Ca2SrZr2O7 (space group I4/mmm); r2SCAN+D3(BJ); theoretical E_g: 3.65 eV
Ca3AlO (space group Pm-3m), lattice fixed to that of Ca3InO; LDA; density of states N(E) averaged over approximately E_F ± 0.2 eV: 0.768 states/eV per atom